When the reaction Si2H6(g) → Si2H5* + H* (dissociative adsorption) at two bonded surface atoms (bare Si and bare Si) on otherwise hydrogen-covered silicon (110) surface (1.25 nm² cell) is calculated with transition-state theory on HSE06-D3(BJ)//r2SCAN+rVV10 (remark: r2SCAN+rVV10 missed its lab check on barriers), the log10 of the rate in s⁻¹ per unoccupied site for gas-phase reactant at 1 Torr crossing the barrier at 400 °C is 3.6, the log10 of the rate in s⁻¹ per unoccupied site for gas-phase reactant at 1 Torr crossing the barrier at 600 °C is 3.2, the log10 of the rate in s⁻¹ per unoccupied site for gas-phase reactant at 1 Torr crossing the barrier at 800 °C is 2.9, the log10 of the rate in s⁻¹ per unoccupied site for gas-phase reactant at 1 Torr crossing the barrier at 1000 °C is 2.8, the log₁₀ of the first-order rate constant for reaction from the adsorbed state, in s⁻¹, at 400 °C is 10.1 and the log₁₀ of the first-order rate constant for reaction from the adsorbed state, in s⁻¹, at 600 °C is 10.6.
We ran r²SCAN on a V_O complex with 2 N replacing 2 neighboring O, near the a-Al<sub>2</sub>O<sub>3</sub>/a-InGa<sub>3</sub>Zn<sub>2</sub>O<sub>8</sub> interface (0.7 Å into the amorphous Al2O3 from interface 1) (remark: one site in one model; the glass itself may hold the carrier; the same calculation in HSE06 missed its lab check) and found that its (+3/+2) charge transition level above the VBM of amorphous InGa<sub>3</sub>Zn<sub>2</sub>O<sub>8</sub> is 0.81 eV.
When Gd-substituted wurtzite AlN (8.33% cation-site substitution) ((0001) film at 0% biaxial strain, one quasi-random Al44Gd4N48 cell, single domain) is calculated with r²SCAN (remark: not checked against measurements), the piezoelectric stress constant e33 is 1.56 C m⁻², the piezoelectric stress constant e31 is -0.61 C m⁻², the piezoelectric stress constant e15 is -0.33 C m⁻² and the effective piezoelectric stress coefficient e<sub>31</sub>,f of a clamped film is -1.14 C m⁻².
When the gas-phase reaction SiCl2(NHMe2) → SiCl2 + HNMe2 is calculated with ωB97M-V//PBE0-D3(BJ) (remark: not checked against measurements), the bond dissociation energy at 298 K (as an enthalpy) is 115.9 kJ mol⁻¹, the reaction Gibbs free energy at 298 K and 1 bar is 65 kJ mol⁻¹, the reaction Gibbs free energy at 500 K and 1 bar is 30 kJ mol⁻¹ and the reaction Gibbs free energy at 700 K and 1 bar is -4 kJ mol⁻¹.